formula & space group & case & theory & remark & result \\
\hline
GaB3N3P & P3m1 & (11-20) surface, 7.2 Å film & HSE12s & - & electron affinity 3.46 eV \\
Co4 Ni4 Pt1 (110) surface & I4/mmm, #139 & 5.3 Å film & r²SCAN & - & magnetic moment 1.30 μB/atom \\
Hf1 S6 V1 Zr1 & - & two-dimensional (2D) nanosheet & HSEsol & - & theoretical widest gap near the Fermi level 0.811 eV; theoretical gap between filled and empty levels 0.811 eV; largest spin moment on one atom 1.038 μB \\
Co1 Ni1 Pd1 Pt1 (100) surface & I$\bar{4}$m2, #119 & 5.6 Å film & BLYP & - & density of states within about 0.2 eV of the Fermi level 1.443 states/eV per atom; largest spin moment on one atom 2.041 μB \\
Cs1 Cu1 F3 (101) surface & P4/mbm, #127 & 6.7 Å film & r²SCAN & - & electron affinity 4.97 eV \\
C6 Nb3 V2 W1 & Pm, #6 & neutral $\mathrm{v_{Nb}}$ (site 1 of 3), 24-atom cell & r²SCAN & - & density of states within about 0.4 eV of the Fermi level 0.390 states/eV per atom \\
Ag3 Sb1 Se3 & R$\bar{3}$, #148 & neutral $\mathrm{He_{i}}$, 28-atom cell, from the pure elements & r²SCAN & - & formation energy 0.21 eV \\
LaScAl4 & F-43m & Zr substituting for La, 12.5% Zr & r²SCAN & - & lattice constant a 7.831 Å; mean distance from the doped site to its 16 nearest neighbours 3.191 Å; change in volume per atom -1.676 % \\
Ni7 Ti5 (10$\bar{1}$0) surface & P$\bar{3}$m1, #164 & 12.4 Å film & HISS & doubtful: it includes the strain energy of another functional's geometry & surface energy 2.13 J/m2 \\
Sc1 Zn2 & P6$_{3}$/mmc, #194 & - & HSE06 & doubtful: it includes the strain energy of another functional's geometry & formation energy -0.35 eV/atom \\
fergusonite lutetium orthotantalate & C2/c, #15 & $\mathrm{Al_{Ta}}$, 1 in 4 & HSE12s & doubtful & theoretical widest gap near the Fermi level 2.897 eV \\
Ga8N7P & Cm & neutral N vacancy (site 3 of 5), 32-atom cell & r²SCAN & - & mean outward shift of the defect site's first shell of neighbours -0.017 Å; largest shift of a host atom 0.279 Å \\
Mo1 V6 W1 & Amm2, #38 & $\mathrm{Ta_{Mo}}$, 1 in 4 & r²SCAN & - & density of states within about 0.4 eV of the Fermi level 1.273 states/eV per atom \\
Ag11 Ni1 Sn4 & Pmm2, #25 & $\mathrm{In_{Sn}}$ (site 1 of 4), 1 in 8 & LDA & doubtful: it includes the strain energy of another functional's geometry & substitution energy -0.29 eV \\
ScAgPtO4 & Imma & neutral O vacancy (next to 1 Ag, 2 Pt and 1 Sc), 28-atom cell & TASK & - & theoretical widest gap near the Fermi level 0.701 eV; theoretical gap between filled and empty levels 0.701 eV \\
Cs2Li4AsSb & Pmm2 & neutral Sb vacancy, 32-atom cell, from the pure elements & AM05 & doubtful: it includes the strain energy of another functional's geometry & formation energy 3.41 eV \\
Ba2Sr6Ca & C2/m & (100) surface, 12.6 Å film & r²SCAN & - & mean distance to the nearest neighbour 4.191 Å; distance between the film's outermost nuclei 11.05 Å; shortest distance between two atoms 4.101 Å \\
Ge1 Ni4 Si1 & P4mm, #99 & neutral $\mathrm{V_{Si}}$, 24-atom cell, from the pure elements & SevenNet-l3i5 (machine-learned potential) & - & formation energy 2.83 eV \\
C2 Ge1 S1 Ti4 & Amm2, #38 & - & r²SCAN & - & volume 12.9 Å³/atom \\
Cd3Zn2S3Se2 & Imm2 & neutral Cd vacancy (next to 2 S and 2 Se), 30-atom cell & r²SCAN & - & mean outward shift of the defect site's first shell of neighbours -0.409 Å; largest shift of a host atom 0.826 Å \\
Co2 Rh1 Sc2 Sn2 & Cm, #8 & - & PET-OMat-S (machine-learned potential) & - & volume 17.2 Å³/atom \\
Mo4 S2 Se3 Te3 & P1, #1 & neutral $\mathrm{V_{Se}}$ (site 1 of 3), 24-atom cell & rVV10 & doubtful: it relaxed to a cell whose proportions differ from the given one's by over 8% & theoretical gap between filled and empty levels 0.095 eV \\
BaInTeO6 & P312 & - & HSE06 & - & density of states within about 0.2 eV of the Fermi level 0.850 states/eV per atom \\
Co3 Ni3 W2 (10$\bar{1}$0) surface & R32, #155 & 3.9 Å film & WC & - & work function 4.44 eV \\
Cd2Zn3S5 & C2 & Hg substituting for Zn (site 2 of 2), 1 in 9 & r²SCAN & - & lattice constant a 12.53 Å; lattice constant b 5.622 Å; lattice constant c 8.861 Å; mean distance from the doped site to its 4 nearest neighbours 2.546 Å; change in volume per atom 1.921 % \\
I2 Rb1 Tl1 & R3m, #160 & $\mathrm{Hg_{Tl}}$, 1 in 7 & optB86b-vdW & - & theoretical widest gap near the Fermi level 1.865 eV; theoretical gap between filled and empty levels 0.155 eV \\
TiNiP & Pnma & Pt substituting for Ni, 1 in 8 & HSE06 & - & density of states within about 0.4 eV of the Fermi level 0.412 states/eV per atom \\
Ge1 Rh2 Zn1 (110) surface & P4/mmm, #123 & 4.2 Å film & LDA & doubtful: it includes the strain energy of another functional's geometry & surface energy 1.75 J/m2 \\
Hg3 Te4 Zn1 (11$\bar{2}$0) surface & R3m, #160 & 11.3 Å film & r²SCAN & - & ionization potential 5.16 eV \\
Cd4 Mg1 Se2 Te3 & Cm, #8 & - & PBEsol+D3(BJ) & - & electron effective mass 0.08 m_e \\
La2 N3 O1 Ta1 (100) surface & Immm, #71 & 7.9 Å film & HSE06 & - & electron affinity 1.46 eV \\
Au8 Rh1 (110) surface & I4/mmm, #139 & 12.1 Å film & vdW-DF3-opt1 & - & work function 5.45 eV \\